* CuAuTe4 in P2/c, no. 13: r²SCAN+rVV10 formation energy -0.1 eV/atom
* Hg2OS in I-42d, no. 122: r2SCAN density 8.71 g/cm³, energy above competing phases 347 meV/atom, cohesive energy 1.88 eV/atom, states at Fermi level 0.02 per eV per atom
* WOs3 in P6_3/mmc, no. 194, (20-21) facet: r²SCAN+rVV10 surface energy 4.0 J/m2
* ruthenium tetroxide in C2/c, no. 15: r²SCAN+rVV10 formation energy -0.7 eV/atom [observed: formation enthalpy -240 kJ/mol (monoclinic, 298 K)]
* FeB-type YCu in Pnma, no. 62: r2SCAN volume 21 Å³/atom
* Ti8O13 in R-3, no. 148: r2SCAN bulk modulus 179 GPa
* Sc24In7GaS48 in R3, no. 146: r²SCANh formation energy -1.8 eV/atom
* La3YO6 in Ia-3, no. 206: r²SCAN+rVV10 magnetic moment 0.0 μB/atom
* NaCl-type thorium mononitride, (100) facet: the study of adsorption in HSE06+D4 (starting from r²SCAN's structures) adsorption energy of O by HSE06+D4 -1.48 eV
* orthorhombic yttrium fluoride, calcium-on-yttrium substitution: the study of a defect (r²SCAN, against HSE06's band edges, with one trapped carrier's self-interaction removed) defect's formation energy in mid-gap, under the growth that favours it -1.81 eV
* MgCdSe2 in Pna2_1, no. 33: r²SCAN+rVV10 (remark: no self-trapped carrier was found) hole self-trapping energy 0.00 eV
* Ag5Sn2 in C2/c, no. 15: r2SCAN shear modulus 19 GPa, Young's modulus 53 GPa
* La2PtCu in Pmc2_1, no. 26: r2SCAN shear modulus 16 GPa, Young's modulus 45 GPa
* Ca3La3(BO3)5 in P6_3mc, no. 186: HSE06 calculated band gap 6.5 eV
* URu2Zn in P4/mmm, no. 123: PBEsol shear modulus 70 GPa, Young's modulus 191 GPa
* BaSrO2 in R-3m, no. 166, (10-14) facet: r2SCAN ionization potential 3.5 eV
* Lu2ZrO5 in Cmcm, no. 63: r2SCAN electronic permittivity by r2SCAN 3.71
* Ga(IO3)3 in P63: r2SCAN depth of the self-trapped hole's level 2.04 eV, hole self-trapping energy 0.682 eV
* CaNiAl2 in Cmcm: r2SCAN magnetic moment 0.0 μB/atom
* Mg16Co15InGe16 in I-42m, no. 121: r2SCAN volume 16 Å³/atom
* c-indium oxide: r²SCAN+rVV10 shear modulus 64 GPa, Young's modulus 172 GPa [observed: In2O3 (phase not stated): Young's modulus 160.03 GPa (film, 298 K, crystallised by plasma bombardment at -800 V bias, on glass, 30 nm indentation depth, nanoindentation)]
* Ga2SiSe in Pna2_1, no. 33, (110) facet: r2SCAN surface energy 0.6 J/m2
* Ca2Ni3O8 in C2/m, no. 12: r²SCAN+rVV10 magnetic moment 0.0 μB/atom
* CuMgInTe3 in C2221: r²SCAN+rVV10 magnetic moment 0.0 μB/atom